Simulation summary

Crystal, System, Theory, Remark, Result
amorphous Ga2O3, "O atom (neighbours Ga at 1.83 Å (which has 4 O), Ga at 1.92 Å (6 O), Ga at 1.97 Å (5 O); 2.5 Å from the defect) at interstitial H (charge -1; as H on metal; nearest metals Ga at 1.6 Å, Ga at 2.0 Å, Ga at 2.7 Å, Ga at 2.8 Å and Ga at 3.2 Å)", r²SCAN, "such values missed their lab check; a learned potential made the glass; usually not the lowest form at this charge; the sign means little, as η is near 1", nuclear quadrupole coupling constant C_Q of ¹⁷O -2.36 MHz; electric-field-gradient (EFG) asymmetry η 0.99
a-InGaZnO₄, "O atom (bonded to 3 In and 1 Zn; 3.56 Å from the defect) at interstitial H (charge -1; as a hydroxyl; nearest metals Ga at 2.6 Å, Zn at 2.6 Å, Zn at 2.7 Å, In at 3.0 Å and Ga at 3.2 Å)", HSE06 on r2SCAN geometries, "such values missed their lab check; a learned potential made the glass; it may ionize in a larger cell; metals trap two of the electrons, and in HSE06 such forms are almost never as stable as charge +1; includes a lasting rearrangement of the glass", nuclear quadrupole coupling constant C_Q of ¹⁷O -2.31 MHz
amorphous InGaZnO_x (In/Ga/Zn molar ratio 4/1/1), "O atom (bonded to 2 In and 1 Ga at 1.83 to 2.16 Å), non-defective cell, melt-quench realization 3", r2SCAN with semicore states, such values missed their lab check; a learned potential made the glass, nuclear quadrupole coupling constant C_Q of ¹⁷O 4.39 MHz
a-InZnO (In:Zn = 1:1), "O atom (bonded to 3 In and 1 Zn at 2.10 to 2.28 Å) (the higher in coupling of 2 such), non-defective cell, melt-quench realization 1", LAK on r2SCAN geometries, such values missed their lab check; a learned potential made the glass, nuclear quadrupole coupling constant C_Q of ¹⁷O -2.00 MHz
amorphous InGaZnO_x (In/Ga/Zn molar ratio 2/1/1), "O atom (bonded to 2 In and 1 Zn; 3.46 Å from the defect) at an O vacancy holding one H (charge -1; as H on metal; the missing O was bonded to 2 In and 1 Ga; nearest metals Ga at 1.5 Å, In at 1.7 Å, In at 2.3 Å, Ga at 3.8 Å and In at 3.9 Å)", HSE06 on r2SCAN geometries, "such values missed their lab check; a learned potential made the glass; metals trap two of the electrons, and in HSE06 such forms are almost never as stable as charge +1; the sign means little, as η is near 1", nuclear quadrupole coupling constant C_Q of ¹⁷O -4.06 MHz
a-InGaO (In:Ga = 1:1), "O atom (bonded to 1 In and 2 Ga; 3.74 Å from the defect) at interstitial H (charge -1; as H on metal; nearest metals Ga at 1.6 Å, In at 1.8 Å, Ga at 3.3 Å, In at 3.3 Å and In at 3.5 Å)", LAK on r2SCAN geometries, such values missed their lab check; a learned potential made the glass; usually not the lowest form at this charge; includes a lasting rearrangement of the glass, nuclear quadrupole coupling constant C_Q of ¹⁷O 5.34 MHz
amorphous In-Ga-Zn oxide (In:Ga:Zn = 3:1:2), "O atom (bonded to 1 In and 3 Zn; 3.07 Å from the defect) at interstitial H (charge -1; as H on metal; nearest metals Zn at 1.6 Å, Zn at 1.7 Å, Ga at 3.1 Å, In at 3.3 Å and In at 3.3 Å)", LAK on r2SCAN geometries, such values missed their lab check; a learned potential made the glass; usually not the lowest form at this charge, nuclear quadrupole coupling constant C_Q of ¹⁷O -2.07 MHz
amorphous InGaZnO_x (In/Ga/Zn molar ratio 2/1/2), "O atom (bonded to 2 In and 2 Zn at 1.98 to 2.63 Å), non-defective cell, melt-quench realization 2", LAK on r2SCAN geometries, such values missed their lab check; a learned potential made the glass, nuclear quadrupole coupling constant C_Q of ¹⁷O 3.16 MHz